{"compound": "SiH3(NMe2) adsorbed on fluorinated monoclinic HfO2(001), with 7.6 bridging F per nm²", "system": "adsorbed without dissociation, 0.95/nm²", "method": "r²SCAN+rVV10", "remark": "one of several forms of this termination; the surface is metastable, as it has a lower form; at best metastable, as a reacted form is lower in r2SCAN+rVV10", "deformation energy of the surface [eV]": 0.34, "deformation energy of the adsorbate [eV]": 0.39, "interaction energy of the deformed adsorbate and surface [eV]": -2.06, "nonlocal dispersion term of the adsorption energy [eV]": -0.45}
{"compound": "CoCp(CO)2 adsorbed on α-quartz SiO2(0001) with 9.7 geminal silanols per nm²", "system": "adsorbed without dissociation, 0.70/nm²", "method": "r²SCAN+rVV10", "deformation energy of the surface [eV]": 0.03, "deformation energy of the adsorbate [eV]": 0.01, "interaction energy of the deformed adsorbate and surface [eV]": -0.58, "nonlocal dispersion term of the adsorption energy [eV]": -0.36}
{"compound": "CH3F/Si(100) adsorption system, bare p(2×2) substrate with buckled dimers", "system": "adsorbed without dissociation, 0.85/nm²", "method": "r²SCAN+rVV10", "deformation energy of the surface [eV]": 0.08, "deformation energy of the adsorbate [eV]": 0.07, "interaction energy of the deformed adsorbate and surface [eV]": -0.65, "nonlocal dispersion term of the adsorption energy [eV]": -0.16, "zero-point energy change on adsorption [eV]": 0.03, "highest harmonic wavenumber of the adsorbate [cm-1]": 3202}